Calculated properties

Compound & Space group & Functional & Result \\
\hline
UBrClF & No. 160 & r2SCAN+rVV10 & density of states effective mass for electrons 3.0 m_e; conduction-band effective DOS at 300 K 1.3e+20 per cm³; energy of the next same-spin conduction band above the lowest conduction band 0.02 eV; density of states effective mass of holes 37 m_e; VB effective density of states at 300 K 5.7e+21 per cm³; separation of the two highest valence bands in the VBM spin channel 0.00 eV \\
Li$_3$NpS$_4$ & No. 13 & r²SCAN & density of states effective mass for electrons 9.0 m_e; conduction-band effective DOS at 300 K 6.8e+20 per cm³; energy of the next same-spin conduction band above the lowest conduction band 0.00 eV; effective mass of holes 3.2 m_e; density of states effective mass of holes 4.2 m_e; VB effective density of states at 300 K 2.1e+20 per cm³ \\
Ge1 Na2 S5 Zr1 & Cmc2_1 & r²SCAN & density of states effective mass for electrons 0.69 m_e; conduction-band effective DOS at 300 K 1.4e+19 per cm³; spacing of the two lowest CBs 0.31 eV; effective mass of holes 1.3 m_e; density of states effective mass of holes 4.1 m_e; VB effective density of states at 300 K 2.1e+20 per cm³ \\
NiSO4·H2O & C2/c & r2SCAN+U & density of states effective mass for electrons 42 m_e; conduction-band effective DOS at 300 K 6.8e+21 per cm³; energy of the next same-spin conduction band above the lowest conduction band 0.00 eV; effective mass of holes 3.7 m_e; density of states effective mass of holes 5.9 m_e; VB effective density of states at 300 K 3.6e+20 per cm³ \\